* SnGe3Se4 (P21/m), sheet, 2 layers: r2SCAN+rVV10 ionization potential (IP) 4.83 eV
* PbHgSeTe (P6_3mc), 2D form, 1-layer slab: PBE+D3(BJ) (remark: doubtful) ionization potential (IP) 5.73 eV
* GaAlN2(010) (Cm), 4.8 Å thick film: PBE ionization potential (IP) 5.46 eV
* PbSnS3, 2D form: rev-vdW-DF2 (remark: doubtful) ionization potential (IP) 6.67 eV
* CuPt-ordered GaAlAs2 (R3m), (11-20) surface, 4.0 Å film: HSE06 ionization potential (IP) 5.86 eV
* W3SeS5, 2D form: PBE (remark: doubtful) ionization potential (IP) 5.32 eV
* AuGaTe2 (R3m), (11-20) surface, 6.7 Å film: PBEsol ionization potential (IP) 4.79 eV
* alpha-germanium(111), H-capped slab of thickness 6.7 Å: HSE06 ionization potential (IP) 5.04 eV
* rock-salt magnesia(001), 17.0 Å thick film: r2SCAN ionization potential (IP) 5.48 eV; vs expt.: MgO (Fm-3m): ionisation energy = 6.7 eV (MIES)
* low cristobalite (silicon dioxide), (100) surface plane, 7.6 Å thick film: HSE06 ionization potential (IP) 9.40 eV; vs expt.: SiO2 (amorphous): ionisation energy = 9.4 eV
* mercuric sulfate (HgSO4) (Pmn2_1), (100) surface plane, 6.6 Å thick film: HSEsol ionization potential (IP) 8.66 eV
* rock-salt calcium sulphide(001) (Fm-3m), 5.6 Å thick film: HSE06 ionization potential (IP) 5.53 eV
* 2H-tungsten telluride, 2D form, N = 3 layers: optB88-vdW ionization potential (IP) 4.89 eV
* Bi2Sb2SeTe5 (Cm), 2D form, N = 2 layers: HSE06@PBE (remark: doubtful) ionization potential (IP) 4.98 eV
* Ga3AlAs4(11-20) (P3m1), 8.0 Å thick film: HSE06@PBE ionization potential (IP) 5.63 eV
* WSeTe, neutral vacant selenium site in a sheet, 36-atom simulation cell: PBEsol (remark: doubtful) ionization potential (IP) 5.35 eV
* CdZnSSe (R3m), (11-20) surface, 4.1 Å film: PBE0@PBE ionization potential (IP) 6.96 eV
* HZO (HfZrO4) (Cmmm), (100) surface plane, 13.7 Å thick film: r2SCAN ionization potential (IP) 7.70 eV
* Si2GeSn(11-20) (R3m), H-capped slab of thickness 8.2 Å: PBE ionization potential (IP) 4.59 eV
* rhombohedral antimony(III) telluride (R-3m), 2D form, N = 2 layers: PBE+D3(BJ) ionization potential (IP) 4.64 eV
* magnesium chromate (MgCrO4) (I4_1/amd), (110) surface plane, 7.0 Å thick film: r2SCAN (remark: doubtful) ionization potential (IP) 7.92 eV
* sodium bismuth fluoride (NaBiF4) (R-3m), (11-20) surface plane, 8.0 Å thick film: r2SCAN ionization potential (IP) 6.68 eV
* InGaAlP3(010) (Cm), 3.9 Å thick film: HSE06@PBE ionization potential (IP) 6.13 eV
* In2GaPAs2(100) (Imm2), 4.2 Å thick film: PW91 ionization potential (IP) 5.28 eV